DFT results

When the (010) surface plane of TaNb in No. 67 (4.7 Å slab) is calculated with AM05, the surface energy is 2.6 J/m2.
When the (100) surface plane of TiCuAl2 in No. 44 (6.8 Å slab) is calculated with PBE, the surface energy is 1.5 J/m2.
When the (100) surface plane of cassiterite (SnO2) (14.5 Å slab) is calculated with PBE, the surface energy is 1.1 J/m2.
We ran PBE on the (100) surface plane of TiNiSi2 in No. 31 (3.8 Å slab) and found that its surface energy is 1.4 J/m2.
When the (10-10) surface plane of Ag2F in No. 164 (5.0 Å slab) is calculated with PBE (remark: doubtful: it includes the strain energy of another functional's geometry), the surface energy is 0.4 J/m2.
When the (001) surface plane of MnFe2Co2 in No. 71 (12.3 Å slab) is calculated with MEAM (force field), the surface energy is 2.2 J/m2.
We ran PET-OMAD-S (machine-learned potential) on the (110) surface plane of HfZrCN in No. 123 (6.9 Å slab) and found that its surface energy is 1.7 J/m2.
We ran MACE-MPA-0 (machine-learned potential) on the (11-20) surface of In2Al3Sb5 in R3m (6.8 Å film) and found that its surface energy is 0.4 J/m2.
When the (100) surface plane of HfTiN in No. 65 (10.4 Å slab) is calculated with PBE (remark: doubtful: it includes the strain energy of another functional's geometry), the surface energy is 2.1 J/m2.
When the (001) surface plane of TiSe in No. 62 (12.5 Å slab) is calculated with PBE, the surface energy is 1.1 J/m2.
When the (11-20) surface plane of Ti2PBr in No. 187 (10.0 Å slab) is calculated with SevenNet-l3i5 (machine-learned potential), the surface energy is 0.9 J/m2.
We ran PBEsol on the (110) surface of ZrGeSi in F222 (8.9 Å film) and found that its surface energy is 2.1 J/m2.